First-principles data

- film of Sc0.8La0.2O1.5 on GaN: dielectric-dependent PBE0 (remark: a learned potential made the glass) calculated energy gap of the insulator 5.833 eV
- monoclinic As2Se3 (010) with a rhombohedral LiPb (01-12) overlayer: r²SCAN+rVV10 with HSE06 band edges (remark: this method failed a lab check: a barrier's change between two metals on one substrate) barrier height ΦBn 0.83 eV, barrier height ΦBp 1.13 eV
- hexagonal Hf3Al3C5 (0001) deposited on cementite-type Cr3C (010): r²SCAN+rVV10 work per unit area to separate the interface into two free surfaces 4.01 J/m^2, shortest interatomic distance across the interface 2.01 Å, ΔΦ (Hf3Al3C5 relative to Cr3C) -1.98 eV
- Ag (001)/Sr-terminated SrHfO3 (010) (orthorhombic perovskite type) interface: r²SCAN+rVV10 interface distance d_int 2.64 Å
- ZrZn2 on top of AlN (000-1): DFT (r2SCAN) interface energy E_int 0.89 J/m^2
- Os (0001)/Sr-terminated SrHfO3 (101) (orthorhombic perovskite type) interface: r²SCAN+rVV10 (remark: this method failed a lab check: a work of adhesion's change between two substrates) reversible work per unit area to separate the interface into two free surfaces 0.96 J/m^2, min(W_sep, 2γ_metal) 0.96 J/m^2, equilibrium contact angle 137 deg
- Zr5Si3 on Ge(111): r²SCAN with HSE06 band edges barrier height ΦBn 0.41 eV, barrier height ΦBp 0.24 eV
- cubic NaCl (110)/cubic SiGe (110) heterojunction: r²SCAN+rVV10 with HSE06 band edges barrier height for holes going from NaCl to SiGe -4.58 eV, barrier height for electrons going from SiGe to NaCl 1.09 eV
- rock-salt HoAs (100) deposited on fcc Ag (100): r²SCAN+rVV10 work per unit area to separate the interface into two free surfaces 1.48 J/m^2, shortest interatomic distance across the interface 3.01 Å, ΔΦ (HoAs relative to Ag) -0.27 eV
- hexagonal Li3P (0001) with a cubic LuMg (110) overlayer: r²SCAN+rVV10 with HSE06 band edges (remark: this method failed a lab check: a barrier's change between two metals on one substrate) barrier height ΦBn -0.27 eV, barrier height ΦBp 1.56 eV
- tetragonal CuGaS2 (101) with a hexagonal Pt2B (0001) overlayer: r²SCAN+rVV10 with HSE06 band edges (remark: this method failed a lab check: a barrier's change between two metals on one substrate) barrier height ΦBn 1.29 eV, barrier height ΦBp 0.90 eV
- tetragonal ZnSiAs2 (110)/chalcopyrite MgGeP2 (110) heterojunction: r²SCAN+rVV10 with HSE06 band edges (remark: not checked against measurements) barrier height for holes going from ZnSiAs2 to MgGeP2 0.72 eV, barrier height for electrons going from MgGeP2 to ZnSiAs2 0.33 eV
- tetragonal InGaSb2 (100) [zincblende (110)] with a hexagonal YCu5 (0001) overlayer: r²SCAN+rVV10 with HSE06 band edges (remark: this method failed a lab check: a barrier's change between two metals on one substrate) barrier height ΦBn 0.08 eV, barrier height ΦBp 0.03 eV
- Al3Sc(111) on YSi(111) (CrB structure): r²SCAN+rVV10 reversible work per unit area to separate the interface into two free surfaces 2.08 J/m^2, min(W_sep, 2γ_metal) 2.08 J/m^2, equilibrium contact angle 67 deg, interface distance d_int 2.13 Å
- Pnnm NiSb2(110) on I222 Ag2BaSnSe4(100): r²SCAN+rVV10 (remark: this method failed a lab check: work of separation) work per unit area to separate the interface into two free surfaces 0.74 J/m^2
- In0.375Al0.25Ga0.375As0.1875Sb0.8125/Ga0.75Al0.25Sb, (001) orientation, at the in-plane lattice constant of InAs: HSE06+SOC barrier height for electrons going from In0.375Al0.25Ga0.375As0.1875Sb0.8125 to Ga0.75Al0.25Sb 0.253 eV, barrier height for holes going from In0.375Al0.25Ga0.375As0.1875Sb0.8125 to Ga0.75Al0.25Sb -0.014 eV, calculated band gap Eg of In0.375Al0.25Ga0.375As0.1875Sb0.8125 0.659 eV, calculated band gap Eg of Ga0.75Al0.25Sb 0.898 eV
- TaSi2 on top of Si (110), with Sc segregation: DFT (r2SCAN) interface energy E_int 1.04 J/m^2
- SiO2–AlBe interface: r²SCAN with HSE06 band edges (remark: a learned potential made the glass; doubtful) barrier height ΦBp 5.376 eV
- Pb(111) on HfSiO4(100) (zircon structure): r²SCAN+rVV10 (remark: this method failed a lab check: a work of adhesion's change between two substrates) reversible work per unit area to separate the interface into two free surfaces 0.43 J/m^2, min(W_sep, 2γ_metal) 0.43 J/m^2, equilibrium contact angle 94 deg
- cubic InP (111)A/zinc-blende AlSb (111)B heterojunction, coincidence cell 3: r²SCAN+rVV10 with dielectric-dependent hybrid r²SCAN band edges (remark: not checked against measurements) barrier height for holes going from InP to AlSb -0.61 eV, barrier height for electrons going from AlSb to InP -0.75 eV
- YH2 on α-Ga2O3(0001): r²SCAN with HSE06 band edges (remark: this method failed its lab check) barrier height ΦBn 0.17 eV, barrier height ΦBp 4.46 eV
- rhombohedral CaPtF6 (12-32)/orthorhombic PtO2 (010) heterojunction: r²SCAN+rVV10 with HSE06 band edges barrier height for holes going from CaPtF6 to PtO2 -1.69 eV, barrier height for electrons going from PtO2 to CaPtF6 0.84 eV
- GaSe (0001) (P6_3/mmc) with a hexagonal PtSn (10-10) overlayer: r²SCAN+rVV10 with HSE06 band edges (remark: this method failed a lab check: a barrier's change between two metals on one substrate) barrier height ΦBn 0.60 eV, barrier height ΦBp 1.20 eV
- trigonal Te (10-10) deposited on tetragonal SnO2 (101): r²SCAN+rVV10 work per unit area to separate the interface into two free surfaces 0.48 J/m^2, shortest interatomic distance across the interface 2.14 Å, interfacial dipole shift -1.07 eV
- C in place of Si at the interface of NiSi(212) on Si(001), 1.69×10¹⁴ per cm²: DFT (r2SCAN) (remark: another sort of site lies lower; the contact is strongly strained; an idealized interface; this method failed its lab check) energy change on moving the impurity from bulk silicon to the interface -0.33 eV, interface segregation energy with respect to a bulk-like site in NiSi -2.29 eV, solute partitioning energy from silicon into NiSi 1.96 eV
- Au (111)/ZnGa2O4 (001) (spinel type) interface: r²SCAN+rVV10 with HSE06 band edges barrier height ΦBn 1.91 eV
- AlN/In0.0625Al0.0625Ga0.875N, (0001) orientation, at the in-plane lattice constant of Al0.0625Ga0.9375N: HSE06+SOC barrier height for electrons going from AlN to In0.0625Al0.0625Ga0.875N -1.482 eV, calculated band gap Eg of AlN 5.115 eV, calculated band gap Eg of In0.0625Al0.0625Ga0.875N 3.055 eV
- cubic V3Si (110) deposited on rhombohedral RbTmS2 (10-11): r²SCAN+rVV10 shortest interatomic distance across the interface 2.28 Å, interfacial dipole shift 1.88 eV
- hexagonal AuSn (10-10) deposited on rhombohedral AlF3 (11-20): r²SCAN+rVV10 shortest interatomic distance across the interface 3.04 Å, interfacial dipole shift -0.34 eV
- Pb (001)/La2O3 (0001) (A-type sesquioxide type) interface: r²SCAN+rVV10 with HSE06 band edges barrier height ΦBn 2.13 eV
- largely disordered CrHf on amorphous HfO2 with 4.5 O/nm² between them: DFT (r2SCAN) (remark: a learned potential made the glass; this method failed its lab check) effective workfunction Φ_eff 3.445 eV
- ZnO/Mg0.0625Cd0.0625Zn0.875O, (0001) orientation, at the in-plane lattice constant of ZnO: HSE06+SOC (remark: this method failed a lab check: barrier for holes) barrier height for holes going from ZnO to Mg0.0625Cd0.0625Zn0.875O 0.010 eV